Calculated properties

Q: What does HSE06 give for orthorhombic Zr3Pb2SrF18 (space group Immm) (remark: doubtful: it includes the strain energy of another functional's geometry)?
A: The energy of mixing from SrZrF6 and PbZrF6 in the Fm-3m structure is 0.153 meV/atom.